| compound | symmetry | method | result |
|---|---|---|---|
| cadmium germanium nitride | I-42d | r²SCAN shifted to the HSE06 gap | long-wavelength refractive index 2.37; high-frequency dielectric constant 5.64; n at 589 nm 2.58; zero-frequency electronic birefringence Δn(0) 0.020; birefringence value (Δn) at λ = 589 nm 0.084; absorption threshold for vertical transitions at α = 1 μm⁻¹ 2.09 eV |
| HfAu₉ | C2/m | DFT (r2SCAN) | ρλ product along the least favorable axis 18.3 ×10⁻¹⁶ Ω m² |